First-principles data

## MnIrZn4 (Cmcm)
r2SCAN results
states at the Fermi level: 0.23 per eV per atom

## C2H10Ga2Ge4N2O12 (P-1)
r2SCAN+rVV10 results
gap slope with pressure: 36.8 meV/GPa
calculated gap slope with log volume: -1.43 eV
hydrostatic bulk modulus: 38.7 GPa